DFT results

Calculations on ordered In0.25Al0.75As (R3m) ((0001) in-plane biaxial strain of -0.8%) with DFT (PBE) yield an out-of-plane strain ε_⊥ for the (0001) orientation of 0.407 %.

Calculations on Al4HfZrC5 (R3m) ((0001) in-plane biaxial strain of +2%) with r2SCAN meta-GGA yield an out-of-plane strain ε_⊥ for the (0001) orientation of -0.768 %.

With DFT (PBE), we obtain for Sr2Cl2BrI (R3m) ((0001) in-plane biaxial strain of +2.4%) an out-of-plane strain ε_⊥ for the (0001) orientation of -4.103 %.

Calculations on CaAgAs (P-62m) (-0.8% biaxial strain in the (0001) plane) with DFT (PBE) yield an out-of-plane strain ε_⊥ for the (0001) orientation of 0.565 %.